- a-SiO2 (4.1 OH/nm²), band of the Si-O stretch of OH bonded to Si (mixed with the bend of OH bonded to Si; motion of the slab's own bonds; the higher in wavenumber of 2 such; one mode per cell) at the reacting site before the step O-H* + Si(nPr)(OMe)3 → O-Si(OMe)3* + C3H8, cell area 1.5 nm²: rev-vdW-DF2 (remark: not checked against measurements; one small patch, and a learned potential made the glass) absolute IR intensity A per cell (E-field perpendicular to the surface) 0.0 km/mol